Calculated properties

crystal  symmetry  theory  heat of formation [eV/atom]
trigonal SnPt$_4$S$_3$Se$_7$  P3m1  rev-vdW-DF2  -0.38